- FeV2S4 [No. 12], (20-1) slab, terminated by S over VS: DFT (r2SCAN) outer atoms move out from slab middle (S) 0.09 Å
- LaCoAl4 [No. 51], (001) slab, terminated by La over 2 Al: DFT (r2SCAN) outer atoms move out from slab middle (La) -0.10 Å